Zn2SbPI2 in Pm
functional: MACE-MPA-0+D3(BJ) (machine-learned potential)
energy of mixing from ZnSbI and ZnPI in the Cmcm structure: 12.51 meV/atom